We ran r²SCAN-D4//ωB97X-D3(BJ) on gaseous InEt (name: ethylindium) (remark: not checked against measurements) and found that its vertical ionization energy is 7.07 eV, its adiabatic ionization potential is 6.78 eV and its E(neutral) − E(anion) with both at the neutral equilibrium geometry is 0.30 eV. When gaseous Ga(SiH3)3 (name: tris(silyl)gallium) is calculated with r²SCAN-D4//ωB97X-D3(BJ) (remark: not checked against measurements), the vertical ionization energy is 8.82 eV, the adiabatic ionization potential is 8.09 eV, the E(neutral) − E(anion) with both at the neutral equilibrium geometry is 1.31 eV, the adiabatic electron affinity (AEA) is 1.60 eV and the VDE of the anion is 2.10 eV. We ran CCSD(T)//ωB97X-D3(BJ) on gaseous GaMe3(PH3) (name: trimethyl(phosphine)gallium) (remark: not checked against measurements) and found that its vertical ionization energy is 9.08 eV and its adiabatic ionization potential is 8.04 eV. When gaseous SnCl2(OH) (name: dichloro(hydroxo)tin) is calculated with ωB97M-V//ωB97X-D3(BJ) (remark: not checked against measurements), the vertical ionization energy is 9.48 eV, the adiabatic ionization potential is 8.49 eV, the E(neutral) − E(anion) with both at the neutral equilibrium geometry is 2.96 eV, the adiabatic electron affinity (AEA) is 3.82 eV and the VDE of the anion is 4.44 eV. When gaseous MoCp (name: (cyclopentadienyl)molybdenum) is calculated with ωB97M-V//ωB97X-D3(BJ), the vertical ionization energy is 6.14 eV and the adiabatic ionization potential is 5.75 eV. When gaseous Ni(EtCp) (name: (ethylcyclopentadienyl)nickel) is calculated with PBE0-D3(BJ)//ωB97X-D3(BJ), the vertical ionization energy is 6.48 eV. We ran PBE0-D3(BJ)//ωB97X-D3(BJ) on gaseous CHF2I (name: difluoroiodomethane) and found that its vertical ionization energy is 10.11 eV and its adiabatic ionization potential is 9.81 eV. When gaseous AlMe2(OH) (name: hydroxodimethylaluminium) is calculated with B2GP-PLYP-D3(BJ)//ωB97X-D3(BJ) (remark: not checked against measurements), the vertical ionization energy is 9.93 eV and the adiabatic ionization potential is 9.12 eV. We ran PBE0-D3(BJ)//ωB97X-D3(BJ) on gaseous Ge(SH)4 (name: tetrakis(sulfanyl)germane) (remark: not checked against measurements) and found that its vertical ionization energy is 9.11 eV, its adiabatic ionization potential is 8.82 eV, its adiabatic electron affinity (AEA) is 1.12 eV and its VDE of the anion is 2.50 eV. We ran PBE0-D3(BJ)//ωB97X-D3(BJ) on gaseous Ga(NH2)3 (name: triamidogallium) and found that its vertical ionization energy is 8.83 eV. We ran PBE0-D3(BJ)//ωB97X-D3(BJ) on gaseous Zr(NMe2) (name: (dimethylamido)zirconium) (remark: not checked against measurements; a ground state's spin is unsure) and found that its vertical ionization energy is 5.59 eV, its AIE (cation rearranges) is 5.50 eV, its E(neutral) − E(anion) with both at the neutral equilibrium geometry is 0.45 eV and its adiabatic electron affinity (AEA) is 0.56 eV. When gaseous Nb(NEt2)3 (name: tris(diethylamido)niobium) is calculated with B2GP-PLYP-D3(BJ)//ωB97X-D3(BJ) (remark: not checked against measurements), the vertical ionization energy is 5.21 eV, the AIE (cation rearranges) is 4.64 eV, the adiabatic electron affinity (AEA) is 0.13 eV and the VDE of the anion is 0.68 eV. When gaseous BEt3 (name: triethylborane) is calculated with B2GP-PLYP-D3(BJ)//ωB97X-D3(BJ), the vertical ionization energy is 10.00 eV and the adiabatic ionization potential is 9.09 eV. When gaseous NbBr2 (name: niobium dibromide) is calculated with PBE0-D3(BJ)//ωB97X-D3(BJ) (remark: not checked against measurements), the vertical ionization energy is 8.22 eV, the adiabatic ionization potential is 7.88 eV and the E(neutral) − E(anion) with both at the neutral equilibrium geometry is 1.48 eV. We ran CCSD(T)//ωB97X-D3(BJ) on gaseous GeH(GeH3) (name: (germyl)hydridogermanium) and found that its vertical ionization energy is 8.82 eV. We ran B2GP-PLYP-D3(BJ)//ωB97X-D3(BJ) on gaseous SiMe2Br (name: bromodimethylsilicon) (remark: not checked against measurements) and found that its vertical ionization energy is 7.75 eV, its adiabatic ionization potential is 6.65 eV, its E(neutral) − E(anion) with both at the neutral equilibrium geometry is 0.79 eV, its adiabatic electron affinity (AEA) is 1.57 eV and its VDE of the anion is 2.25 eV.